Calculated properties

The band of the C-O stretch of CO bonded to Ru (the higher in wavenumber of 2 such; one mode per cell) at the reacting site before the step O-Ru(C5H5)(CO)2* + H2O → O-Ru(OH)(CO)2* + CpH (earlier: RuCpEt(CO)2 binds at O-H and loses Et as C2H6) on α-cristobalite SiO2(101) with 4.9 single silanols per nm² (1.6 nm² cell) was studied in DFT-PBEsol (remark: not checked against measurements), where its absolute IR intensity A per cell (E-field perpendicular to the surface) equals 0.0 km/mol.